{"formula": "alpha-KHF2", "sg": "I4/mcm", "case": "+0.75% uniaxial strain along [110]", "experiment": "unstrained KHF2 (I4/mcm): refractive index = 1.352 (at 589 nm, middle principal value)", "xc": "DFT (PBEsol)", "lowest optical phonon frequency at Γ (imaginary shown as negative) [cm^-1]": 101.6, "average electronic part of the relative permittivity": 1.936, "direction-averaged n(0)": 1.391}
{"formula": "HfZrMoN3", "sg": "I4mm", "xc": "MACE-MPA-0 (machine-learned potential)", "lowest optical phonon frequency at Γ (imaginary shown as negative) [cm^-1]": 83.86}
{"formula": "K2PtSeS", "sg": "Pmmm, orthorhombic", "xc": "PET-OMat-S (machine-learned potential)", "lowest optical phonon frequency at Γ (imaginary shown as negative) [cm^-1]": 31.75}
{"formula": "MgZnSe2", "sg": "P3m1", "case": "+1.6% biaxial strain in the (0001) plane, other dimensions held", "xc": "DFT (PBEsol)", "lowest optical phonon frequency at Γ (imaginary shown as negative) [cm^-1]": 53.21}
{"formula": "Ga4N3P", "sg": "P-43m, cubic", "case": "at the lattice parameters of Al4N3P", "xc": "DFT (PBEsol)", "lowest optical phonon frequency at Γ (imaginary shown as negative) [cm^-1]": 146.0}
{"formula": "HgInGaTe4", "sg": "I-4, tetragonal", "case": "+2.25% (001) biaxial strain, out-of-plane dimension fixed", "xc": "DFT (PBE)", "lowest optical phonon frequency at Γ (imaginary shown as negative) [cm^-1]": 37.58}
{"formula": "beta-Sn3N4", "sg": "P63/m", "xc": "PET-MAD-S 1.6 (machine-learned potential)", "lowest optical phonon frequency at Γ (imaginary shown as negative) [cm^-1]": 37.73}
{"formula": "PtCoSi", "sg": "F-43m, cubic", "xc": "SevenNet-0 (machine-learned potential)", "lowest optical phonon frequency at Γ (imaginary shown as negative) [cm^-1]": 179.8}
{"formula": "hexagonal-diamond Ge", "sg": "P63/mmc", "case": "+0.75% biaxial strain in the (0001) plane", "xc": "DFT (PBEsol)", "lowest optical phonon frequency at Γ (imaginary shown as negative) [cm^-1]": 50.50}
{"formula": "K2PdF6", "sg": "Fm-3m, cubic", "xc": "r2SCAN meta-GGA", "lowest optical phonon frequency at Γ (imaginary shown as negative) [cm^-1]": 46.84}
{"formula": "Sb", "case": "sheet", "xc": "r2SCAN meta-GGA", "lowest optical phonon frequency at Γ (imaginary shown as negative) [cm^-1]": 167.0}
{"formula": "SiC", "sg": "Pmm2, orthorhombic", "xc": "DFT (PBE)", "lowest optical phonon frequency at Γ (imaginary shown as negative) [cm^-1]": 182.3}